- InMe3 adsorbed on α-cristobalite SiO2(101) with 4.9 single silanols per nm², 0.61 intact molecules per nm²: RPBE-D3//r2SCAN+rVV10 (remark: the same calculation in r2SCAN+rVV10 missed its lab check) ΔE_ads (negative means binding) -0.62 eV
- adsorbed NH3 on β-Si3N4(10-10) with surface densities of 4.5 nm⁻² NH2 and 4.5 nm⁻² NH, 0.76 intact molecules per nm²: HSE06-D3//r2SCAN+rVV10 (remark: not checked against measurements) ΔE_ads (negative means binding) -0.43 eV
- CH4 on the (10-15) surface of ruthenium: RPBE//rev-vdW-DF2 (remark: the same calculation in rev-vdW-DF2 missed its lab check) binding energy to the surface (negative if bound) 0.09 eV
- Sn(NMe2)4 adsorbed on hydroxylated monoclinic ZrO2(-111), with 4.5 bridging OH per nm², coverage 0.75 per nm², intact: RPBE-D3//r2SCAN+rVV10 (remark: not checked against measurements; a bond of the surface opens) ΔE_ads (negative means binding) -1.94 eV
- tBuNH2 adsorbed on amorphous Al2O3 with 7.2 OH per nm², 0.90 intact molecules per nm²: HSE06-D3//r2SCAN+rVV10 (remark: not checked against measurements; one small patch, and a learned potential made the glass; the surface is metastable, as it has a lower form) ΔE_ads (negative means binding) -1.46 eV
- Mo(PhEt)2 adsorbed on Mo(110) precovered with 4.6 NH per nm², 1.75 nm² cell, PhEt: ethylbenzene: optB88-vdW//rev-vdW-DF2 (remark: the same calculation in rev-vdW-DF2 missed its lab check on clean surfaces) binding energy to the surface (negative if bound) -1.12 eV, weakening of adsorption relative to the clean surface (positive if weaker) 0.99 eV
- SiH3(NEt2) adsorbed on Si(100)-(2×1), with one Cl on each dimer atom, 0.85 intact molecules per nm²: HSE06-D3//r2SCAN+rVV10 (remark: not checked against measurements) ΔE_ads (negative means binding) -0.42 eV
- 1,3-dimethylimidazol-2-ylidene adsorbed on hydroxylated monoclinic HfO2(-111), with 2.3 terminal OH and 2.3 bridging OH per nm², 0.76 intact molecules per nm²: r2SCAN+rVV10 (remark: not checked against measurements) ΔE_ads (negative means binding) -1.83 eV